Computed values

Compound  Symmetry  System  experimental value  Theory  Result
GdLuO3  P3m1  1 + 1 superlattice  -  WC  hole conductivity effective mass (directional harmonic mean) 0.962 m0; largest atomic spin magnetic moment 6.878 μB
orthorhombic Ag$_{5}$Sn  Cmmm, orthorhombic  -  -  GGA-PBEsol  reflectivity R(λ = 589 nm) 74.45 %; index of refraction n for 589 nm light 1.255; k (193 nm) 1.482
Cr2Ir2CoNi  Pm  1 + 1 superlattice  -  MACE-MPA-0 (machine-learned potential)  cell volume per atom 12.2 Å³/atom
trigonal silver thioaluminate  P3m1, trigonal  -  -  r²SCAN  hole conductivity effective mass (directional harmonic mean) 0.727 m0
A-type yttrium sesquioxide  P$\bar{3}$m1, trigonal  -  Y2O3 (Ia-3): formation enthalpy -1900 kJ/mol (298 K)  GGA-PBEsol  formation energy -3.65 eV atom⁻¹
ScCoC2  Amm2  -  -  r²SCAN  D(E) averaged from about 0.4 eV below to about 0.4 eV above E$_{F}$ 0.402 states/eV per atom; G$_{H}$ 104.1 GPa; Young's modulus E in the Hill approximation 264.7 GPa; Hill-averaged Poisson ratio 0.272; polycrystalline longitudinal sound velocity 8.078 km/s; speed of sound (shear waves, polycrystal) 4.519 km/s
GaNi$_{3}$Te$_{2}$  -  atomically thin sheet, two monolayers stacked with a 180° twist, tellurium above nickel  -  r2SCAN+D3(BJ)  work function Φ 4.37 eV
AgCu2I2Br2  Cmm2  1 + 1 superlattice  -  PET-MAD-S 1.6 (machine-learned potential)  incompressibility 21 GPa
rhombohedral ordered Cd$_{0.5}$Hg$_{0.5}$CN$_{2}$  R$\bar{3}$m, rhombohedral  m/n superlattice, m = 1, n = 1  -  GGA-PBEsol  cell volume per atom 13.4 Å³/atom
Cu3Ag3Al2  Pmm2  1 + 1 superlattice  -  r²SCAN  cell volume per atom 14.5 Å³/atom
monoclinic BiCaO$_{4}$Sb  C2/m, monoclinic  m/n superlattice, m = 2, n = 2  -  HSE  median optical transition energy E$_{med}$ 7.298 eV
cubic Co$_{2}$GaGe  Fm$\bar{3}$m, cubic  -  -  WC  cell volume per atom 11.8 Å³/atom